Simulation summary

According to optB88-vdW, Zr2Ta (No. 156) has an E_form of 0.12 eV/atom.
According to LAK, Al3PAsSb (No. 156) has an E_form of -0.45 eV/atom.
According to PBE, WSiC2 (No. 186) (under uniaxial strain of -4.5% in the [0001] direction) has a mean lateral strain ε_lat of 1.235 %.
At the GFN1-xTB (tight binding) level, NbS2 (niobium disulphide) (No. 160) (under an applied pressure of 8 GPa) shows a V/N of 14.4 Å³/atom.